am-InGaZnO4, O atom (bonded to 2 In, 1 Ga and 1 Zn; 2.91 Å from the defect) at interstitial H (charge -1; as H on metal; nearest metals Ga at 1.6 Å, Ga at 2.1 Å, Zn at 3.3 Å, In at 3.3 Å and Ga at 3.3 Å) by r2SCAN meta-GGA (remark: such values missed their lab check; a learned potential made the glass; usually not the lowest form at this charge) => ¹⁷O C_Q 1.36 MHz, quadrupolar asymmetry 0.25